Computed values

Compound, Space group, Theory, Result
ordered HfSe₁.₅S₁.₅, "Pm, No. 6", r2SCAN+rVV10, work function difference ΔΦ between the two faces of the monolayer 0.12 eV; monolayer thickness excluding van der Waals radii 6.20 angstrom; strain ε of the layer when freed from the bulk 0.0 %; bulk interlayer spacing 9.22 angstrom; shortest distance between atoms in adjacent layers 3.66 angstrom
YInTeS, "R3m, No. 160", r2SCAN+rVV10, work function difference ΔΦ between the two faces of the monolayer 1.39 eV; monolayer thickness excluding van der Waals radii 5.14 angstrom; strain ε of the layer when freed from the bulk -0.3 %; bulk interlayer spacing 7.81 angstrom; shortest distance between atoms in adjacent layers 3.52 angstrom
NbV₃Te₈, "Cm, No. 8", r2SCAN+rVV10, work function difference ΔΦ between the two faces of the monolayer 0.04 eV; monolayer thickness excluding van der Waals radii 3.71 angstrom; bulk interlayer spacing 7.02 angstrom; shortest distance between atoms in adjacent layers 3.97 angstrom